DFT results

r2SCAN with semicore states run on amorphous phase of In-Ga-Zn-O with 1:4:1 cation stoichiometry, O atom (bonded to 1 In, 1 Ga and 1 Zn at 1.82 to 2.12 Å), defect-free, quenched sample 5 (remark: such values missed their lab check; a learned potential made the glass) finished: NQCC C_Q for ¹⁷O = 5.33 MHz
HSE06 on r2SCAN geometries run on amorphous ternary oxide containing gallium and zinc in a mole ratio of 1 to 1, O atom (neighbours Ga at 1.81 Å (which has 4 O), Zn at 1.98 Å (4 O), Zn at 2.01 Å (4 O); 3.98 Å from the defect) at interstitial H (charge -1; as H on metal; nearest metals Zn at 1.6 Å, Zn at 2.0 Å, Zn at 3.2 Å, Ga at 3.2 Å and Zn at 3.5 Å) (remark: such values missed their lab check; a learned potential made the glass; usually not the lowest form at this charge; the sign means little, as η is near 1) finished: NQCC C_Q for ¹⁷O = -5.69 MHz, EFG asymmetry parameter η = 0.93
LAK on r2SCAN geometries run on amorphous In-Ga oxide (In:Ga = 1:1), O atom (bonded to 3 In at 2.04 to 2.10 Å), defect-free, quenched sample 6 (remark: such values missed their lab check; a learned potential made the glass) finished: NQCC C_Q for ¹⁷O = 4.65 MHz
LAK on r2SCAN geometries run on amorphous Ga-Zn oxide (Ga:Zn = 1:5), O atom (bonded to 1 Ga and 3 Zn; 2.74 Å from the defect) at an O vacancy holding one H (charge +1; as H on metal; the missing O was bonded to 4 Zn; nearest metals Zn at 1.9 Å, Zn at 2.0 Å, Zn at 2.0 Å, Zn at 2.4 Å and Zn at 3.1 Å) (remark: such values missed their lab check; a learned potential made the glass; the sign means little, as η is near 1) finished: NQCC C_Q for ¹⁷O = -2.02 MHz
r²SCAN run on amorphous phase of In-Ga-Zn-O with 5:1:6 cation stoichiometry, O atom (bonded to 1 In, 1 Ga and 2 Zn; 2.51 Å from the defect) at an O vacancy holding one H (charge -1; as H on metal; the missing O was bonded to 2 In and 2 Zn; nearest metals Zn at 1.8 Å, In at 1.9 Å, In at 1.9 Å, Zn at 2.5 Å and Zn at 3.1 Å) (remark: such values missed their lab check; a learned potential made the glass; the structure isn't a minimum in HSE06; metals trap two of the electrons, and in HSE06 such forms are almost never as stable as charge +1) finished: NQCC C_Q for ¹⁷O = -2.41 MHz, EFG asymmetry parameter η = 0.31
LAK on r2SCAN geometries run on amorphous ternary oxide containing gallium and zinc in a mole ratio of 5 to 1, O atom (bonded to 2 Ga and 1 Zn; 3.99 Å from the defect) at interstitial H (charge -1; as a hydroxyl; nearest metals Ga at 2.3 Å, Ga at 2.5 Å, Ga at 2.6 Å, Zn at 2.7 Å and Ga at 2.9 Å) (remark: such values missed their lab check; a learned potential made the glass; metals trap two of the electrons) finished: NQCC C_Q for ¹⁷O = 4.37 MHz
r²SCAN run on amorphous In-Ga oxide (In:Ga = 2:1), O atom (bonded to 4 In; 3.41 Å from the defect) at an O vacancy (charge +2; the missing O was bonded to 2 In and 1 Ga; nearest metals In at 2.0 Å, In at 2.1 Å, Ga at 2.4 Å, In at 2.9 Å and Ga at 3.4 Å) (remark: such values missed their lab check; a learned potential made the glass; includes a lasting rearrangement of the glass) finished: NQCC C_Q for ¹⁷O = -3.26 MHz, EFG asymmetry parameter η = 0.75
LAK on r2SCAN geometries run on amorphous ternary oxide containing gallium and zinc in a mole ratio of 2 to 1, O atom (bonded to 3 Ga; 2.99 Å from the defect) at an O vacancy (charge 0; the missing O was bonded to 2 Ga and 1 Zn; nearest metals Ga at 1.5 Å, Ga at 1.6 Å, Zn at 2.4 Å, Zn at 3.1 Å and Ga at 3.2 Å) (remark: such values missed their lab check; a learned potential made the glass) finished: NQCC C_Q for ¹⁷O = 4.24 MHz
LAK on r2SCAN geometries run on amorphous phase of In-Ga-Zn-O with 2:1:2 cation stoichiometry, O atom (bonded to 1 In and 2 Zn; 2.87 Å from the defect) at interstitial H (charge +1; as a hydroxyl; nearest metals Zn at 2.3 Å, Ga at 2.5 Å, Zn at 2.5 Å, In at 2.7 Å and Ga at 2.9 Å) (remark: such values missed their lab check; a learned potential made the glass) finished: NQCC C_Q for ¹⁷O = 5.50 MHz
HSE06 on r2SCAN geometries run on amorphous ternary oxide containing indium and gallium in a mole ratio of 1 to 2, O atom (bonded to 1 In and 2 Ga; to 2 In and 1 Ga without the defect; 1.63 Å from the defect) at an O vacancy with one H 3.4 Å away (charge +1; as H on metal; the missing O was bonded to 1 In and 3 Ga; the metals nearest to the vacant site are Ga at 1.8 Å, Ga at 2.0 Å, Ga at 2.2 Å, In at 2.7 Å and Ga at 3.3 Å) (remark: such values missed their lab check; a learned potential made the glass) finished: NQCC C_Q for ¹⁷O = 3.68 MHz
LAK on r2SCAN geometries run on amorphous ternary oxide containing indium and gallium in a mole ratio of 1 to 5, O atom (bonded to 1 In and 2 Ga; 2.50 Å from the defect) at an O vacancy (charge +2; the missing O was bonded to 3 Ga; nearest metals Ga at 1.9 Å, Ga at 2.2 Å, Ga at 2.8 Å, Ga at 3.0 Å and Ga at 3.3 Å) (remark: such values missed their lab check; a learned potential made the glass; includes a lasting rearrangement of the glass; the sign means little, as η is near 1) finished: NQCC C_Q for ¹⁷O = -4.18 MHz
r²SCAN run on amorphous InGaZnO4 of low density (5.53 g/cm³), O atom (bonded to 1 In, 1 Ga and 1 Zn; 2.77 Å from the defect) at an O vacancy with one H 3.2 Å away (charge -1; as H on metal; the missing O was bonded to 3 In and 1 Ga; the metals nearest to the vacant site are Zn at 1.4 Å, In at 1.8 Å, In at 2.3 Å, Ga at 3.0 Å and Ga at 3.5 Å) (remark: such values missed their lab check; a learned potential made the glass; metals trap two of the electrons, and in HSE06 such forms are almost never as stable as charge +1; includes a lasting rearrangement of the glass; the sign means little, as η is near 1) finished: NQCC C_Q for ¹⁷O = -5.15 MHz, EFG asymmetry parameter η = 0.90
r²SCAN run on amorphous In-Zn oxide (In:Zn = 1:2), O atom (bonded to 2 In and 2 Zn; 2.92 Å from the defect) (the higher in coupling of 2 such) at an O vacancy (charge +2; the missing O was bonded to 2 In and 2 Zn; nearest metals Zn at 2.3 Å, Zn at 2.3 Å, In at 2.7 Å, In at 3.0 Å and Zn at 3.0 Å) (remark: such values missed their lab check; a learned potential made the glass; the sign means little, as η is near 1) finished: NQCC C_Q for ¹⁷O = -1.15 MHz, EFG asymmetry parameter η = 0.90
r²SCAN run on amorphous Ga-Zn oxide (Ga:Zn = 1:2), O atom (bonded to 1 Ga and 3 Zn; 3.04 Å from the defect) at an O vacancy (charge 0; the missing O was bonded to 1 Ga and 3 Zn; nearest metals Zn at 1.6 Å, Zn at 1.7 Å, Ga at 1.8 Å, Zn at 2.3 Å and Zn at 3.5 Å) (remark: such values missed their lab check; a learned potential made the glass) finished: NQCC C_Q for ¹⁷O = 3.59 MHz, EFG asymmetry parameter η = 0.40
r²SCAN run on In2O3 with an amorphous structure, O atom (bonded to 3 In; 3.31 Å from the defect) at interstitial H (charge -1; as H on metal; nearest metals In at 1.9 Å, In at 2.8 Å, In at 2.8 Å, In at 3.1 Å and In at 3.5 Å) (remark: such values missed their lab check; a learned potential made the glass; usually not the lowest form at this charge) finished: NQCC C_Q for ¹⁷O = 3.32 MHz, EFG asymmetry parameter η = 0.70
LAK on r2SCAN geometries run on amorphous phase of In-Ga-Zn-O with 2:3:1 cation stoichiometry, O atom (bonded to 1 In and 2 Ga; to 2 In and 2 Ga without the defect; 2.29 Å from the defect) at an O vacancy holding one H (charge +1; as H on metal; the missing O was bonded to 2 In and 2 Ga; nearest metals Ga at 1.9 Å, Ga at 2.4 Å, In at 2.4 Å, In at 2.8 Å and In at 3.4 Å) (remark: such values missed their lab check; a learned potential made the glass) finished: NQCC C_Q for ¹⁷O = 5.25 MHz
r²SCAN run on Ga2O3 with an amorphous structure, O atom (bonded to 3 Ga; 3.80 Å from the defect) at an O vacancy holding one H (charge -1; as H on metal; the missing O was bonded to 3 Ga; nearest metals Ga at 1.5 Å, Ga at 1.7 Å, Ga at 2.0 Å, Ga at 3.1 Å and Ga at 3.3 Å) (remark: such values missed their lab check; a learned potential made the glass; metals trap two of the electrons) finished: NQCC C_Q for ¹⁷O = 5.44 MHz, EFG asymmetry parameter η = 0.35
LAK on r2SCAN geometries run on amorphous In-Ga-Zn oxide (In:Ga:Zn = 3:2:1), O atom (bonded to 3 In and 1 Zn; 3.31 Å from the defect) at interstitial H (charge -1; as H on metal; nearest metals Zn at 1.6 Å, In at 1.9 Å, In at 2.8 Å, Ga at 3.1 Å and In at 3.4 Å) (remark: such values missed their lab check; a learned potential made the glass; usually not the lowest form at this charge; includes a lasting rearrangement of the glass) finished: NQCC C_Q for ¹⁷O = 2.07 MHz
HSE06 on r2SCAN geometries run on amorphous In-Zn oxide (In:Zn = 2:1), O atom (bonded to 2 In and 2 Zn; 3.16 Å from the defect) at an O vacancy holding one H (charge +1; as H on metal; the missing O was bonded to 3 In and 1 Zn; nearest metals Zn at 2.0 Å, In at 2.1 Å, In at 2.2 Å, In at 2.8 Å and In at 3.5 Å) (remark: such values missed their lab check; a learned potential made the glass; the sign means little, as η is near 1) finished: NQCC C_Q for ¹⁷O = -1.64 MHz